Computed values

HSE06 run on LaScAu2O6 in P2/m finished: computed smallest direct gap = 1.317 eV
WC run on ReAgF6 in R-3 finished: near-Fermi-level density of states (DOS, window half-width ≈ 0.2 eV) = 0.794 states/eV per atom, electron spin polarization in an energy window around EF = 100 %, maximum atom-resolved spin moment = 1.431 μB
r2SCAN run on PbBeSnTe3 in Imm2 (remark: doubtful: it relaxed to a cell whose proportions differ from the given one's by over 8%) finished: formation enthalpy = -0.2 eV atom⁻¹
MACE-MPA-0 (machine-learned potential) run on NbCu2 in P6/mmm finished: GH = 59.84 GPa, Young's modulus (Voigt–Reuss–Hill average) = 161.7 GPa, elastic stiffness constant C11 = 294.4 GPa, elastic stiffness constant C12 = 119.5 GPa, elastic stiffness constant C13 = 128.2 GPa, elastic stiffness constant C33 = 289.4 GPa
r²SCAN+D3(BJ)-ATM run on YAgSe2 in P-3m1 finished: formation enthalpy = -1.4 eV atom⁻¹
HSE06 run on Cu4P in I4/m finished: lowest zone-center optical phonon frequency (negative if imaginary) = -84.45 cm^-1
r2SCAN run on La2AsTe in P4/mmm finished: volume = 32 Å³ per atom
HSE06+D3(BJ) run on HgNO2 in P21/c, at 3 GPa finished: computed smallest direct gap = 3.069 eV